1. TiNbNi₄ (No. 216): DFT (PBEsol) formation energy from the elements -0.28 eV/atom
2. KAuBr₂ (No. 164): PET-MAD-S 1.6 (machine-learned potential) formation energy from the elements -0.94 eV/atom